First-principles data

Calculations on the (110) surface of Ni4Cu in I4/m (slab thickness = 7.8 Å) with PBEsol yield an average nearest-neighbor distance ⟨dNN⟩ of 2.381 Å, a distance between the top and bottom atomic planes of the slab of 6.750 Å and a smallest interatomic separation of 2.342 Å. Calculations on a Va(C)[0] center in Ti4C2AsSe in P-6m2 (simulation box of 32 atoms) with r2SCAN yield a DOS within ~0.4 eV of EF of 0.470 states/eV per atom. With HSEsol, we obtain for the (010) surface of Rb2NaMnO4 in P21/m (5.9 Å film) a magnetic moment per atom of 0.25 μB per atom. With vdW-DF3-opt2, we obtain for NbCo5Al4 in P4/mmm a DOS within ~0.4 eV of EF of 0.496 states/eV per atom.